Calculated properties

We ran PET-MAD-S 1.6 (machine-learned potential) on As substituting for Te in ZnTe in F-43m (1 in 16) and found that its energy of substitution is 1.02 eV. When the point defect Hf_Zr in zirconium nitride (ZrN) in I4/mmm (doped at 1 in 16, biaxially strained by +3% in the (001) plane) is calculated with SevenNet-0 (machine-learned potential), the energy of substitution is -0.16 eV. When the point defect Se_As in NaCl-type AlAs (1 in every 27 substituted) is calculated with LAK (remark: doubtful: it includes the strain energy of another functional's geometry), the energy of substitution is -0.94 eV. We ran GGA-PBE on boron-site zinc (site 4 of 4) in rhombohedral AlB$_4$N$_4$P in R3m (1 in 16) and found that its energy of substitution is 3.63 eV. When the point defect P_Te in CdI2-type TiTe₂ (1 in every 18 substituted) is calculated with LDA (remark: doubtful: it includes the strain energy of another functional's geometry), the energy of substitution is 0.61 eV. When the point defect Zr_Ti in titanium tungsten silicide (Ti₂WSi₆) in C222 (1 in every 8 substituted) is calculated with GGA-PBE (remark: doubtful: it includes the strain energy of another functional's geometry), the energy of substitution is 0.31 eV. When the point defect Cu_Ni in double perovskite Sr₂NiMoO₆ in I4/m (1 in every 4 substituted) is calculated with GGA-PBEsol, the energy of substitution is 0.68 eV. When the point defect Sb_Sn (site 1 of 2) in intermetallic AuSn₂ in Pbca (1 in every 16 substituted) is calculated with MACE-MPA-0 (machine-learned potential), the energy of substitution is 0.06 eV. We ran PET-OMat-S+D3(BJ) (machine-learned potential) on Na substituting for Mg in ilmenite-type MgSnO3 in R-3 (1 in 8) and found that its energy of substitution is 3.63 eV. We ran GGA-PBE on the point defect In_Mn in L12 MnPt₃ (1 in every 8 substituted) and found that its energy of substitution is 0.10 eV. We ran r²SCAN on the point defect S_As (next to 2 Ga and 2 In) in In₃GaAs₃Bi in Amm2 (1 in every 12 substituted) and found that its energy of substitution is 0.05 eV. When the point defect Ga_Ge (site 1 of 2) in ordered Ge₁.₅Si₁.₅N₄ in C2 (1 in every 6 substituted) is calculated with PET-OMat-S (machine-learned potential), the energy of substitution is 0.41 eV.